Calculated properties

Compound & Symmetry & System & Method & E$_{vac}$ − E$_F$ [eV] & observed \\
\hline
Mn2VAl & Fm-3m & (111) surface, ending in half a plane of Mn over V & r2SCAN & 3.87 & - \\
RuIn3 & P42/mnm & (001) surface, ending in half a plane of In over RuIn & r2SCAN & 4.44 & - \\
NbWMo$_2$B$_4$ (niobium tungsten molybdenum boride) & Amm2 & (100) face, outermost layer NbB, subsurface MoB & r2SCAN & 3.81 & - \\
Hf-Zr-In compound Hf$_3$Zr$_3$In$_2$ & Pmmm & (001) face, outermost layer ZrIn, subsurface HfZr & r2SCAN & 3.69 & - \\
As$_2$C$_3$Zr$_5$ & R$\bar{3}$m & (0001) face, outermost layer Zr, subsurface C & r2SCAN & 4.42 & - \\
B$_2$CCo$_2$Pr & I4/mmm & (001) face, outermost layer B, subsurface 2 Co & r2SCAN & 5.47 & - \\
Ti$_3$TaN$_4$ (titanium tantalum nitride) & Pm$\bar{3}$m & (210) face, outermost layer Ti$_2$N$_2$, subsurface TiTaN$_2$ & r2SCAN & 2.98 & - \\
rock-salt hafnium(IV) carbide & - & (110) face, outermost layer HfC, subsurface HfC & r2SCAN & 3.55 & HfC (Fm-3m): work function = 3.47 eV (298 K) \\
Ba-Ag-Au-Bi compound BaAgAuBi$_2$ & P2$_1$/m & (001) face, outermost layer Ag, subsurface 2 Bi & r2SCAN+rVV10 & 3.95 & - \\
Ca-Au-Bi compound Ca$_3$Au$_2$Bi$_2$ & Cmmm & (010) face, outermost layer a half layer of Bi, subsurface Ca & r2SCAN+rVV10 & 3.87 & - \\
Tm-Zn compound TmZn & Pm$\bar{3}$m & (111) face, outermost layer a half layer of Zn, subsurface Tm & r2SCAN & 3.36 & - \\
Ti$_3$Ni$_4$P$_4$ (titanium nickel phosphide) & Pm & (10$\bar{1}$) face, outermost layer a half layer of P, subsurface TiP & r2SCAN & 4.55 & - \\
YCo$_{12}$B$_6$ (yttrium cobalt boride) & R$\bar{3}$m & (02$\bar{2}$1) face, outermost layer Y, subsurface 2 Co & r2SCAN & 3.83 & - \\
Mg$_2$B$_{25}$ (magnesium boride) & P$\bar{4}$n2 & (110) face, outermost layer MgB$_2$, subsurface 2 B & r2SCAN & 3.94 & - \\
Ni-Ir compound Ni$_7$Ir & Fm$\bar{3}$m & (111) face, outermost layer Ni$_3$Ir, subsurface 4 Ni & r2SCAN & 5.08 & - \\
Ta-W compound Ta$_{10}$W & C2/m & (010) face, outermost layer Ta$_{10}$W, subsurface Ta$_{10}$W & r2SCAN & 4.85 & - \\
Nb-Ga-Al compound NbGa$_2$Al & I$\bar{4}$m2 & (101) face, outermost layer Ga, subsurface Nb & r2SCAN & 4.43 & - \\
Ni-Sn compound Ni$_3$Sn$_4$ & R$\bar{3}$m & (0001) face, outermost layer Sn, subsurface Ni & r2SCAN & 3.92 & - \\
Ti4TaC4 & I4/m & (001) surface, ending in Ti4TaC4 over Ti4TaC4 & r2SCAN & 3.89 & - \\
YGa6 & P4/nbm & (201) surface, ending in half a plane of Ga over half a plane of Ga and Ga & r2SCAN & 4.12 & - \\
Ca-Ag-Zn compound Ca$_5$Ag$_4$Zn & P4/mmm & (001) face, outermost layer Ca, subsurface Ag, Ca and Zn & r2SCAN & 2.98 & - \\
Sn5Se7 & C2/m & (100) surface, ending in Sn over Se & r2SCAN+rVV10 & 4.43 & - \\
Ir$_2$B$_3$ (iridium boride) & P6$_3$/mmc & (0001) face, outermost layer B, subsurface Ir & r2SCAN & 4.78 & - \\
AsLaO & P2$_1$/m & (001) face, outermost layer La, subsurface O & r2SCAN & 3.26 & - \\